According to r2SCAN, the zirconium copper antimonide Zr₆CuSb₂ in No. 189 has an average Zr Bader charge of 0.96 e, an average Cu Bader charge of -2.03 e and an average Sb Bader charge of -1.87 e.